First-principles data

Calculations on the reaction AlH2(Me-amd)* → AlH2* + Me-amd* on Ru(0001) (Me-amd: N,N'-dimethylacetamidinate) with rev-vdW-DF2 (remark: this method missed its lab check) yield an intrinsic activation energy of the surface step, from the adsorbed reactant of 0.49 eV and an E_TS − E(gas-phase reactant) of -3.12 eV. With optB88-vdW//rev-vdW-DF2, we obtain for the loss of one H atom from adsorbed MoO(OH) to the Mo(111) surface, leaving MoO₂* and H* (remark: the same calculation in rev-vdW-DF2 missed its lab check) an intrinsic activation energy of the surface step, from the adsorbed reactant of 0.77 eV.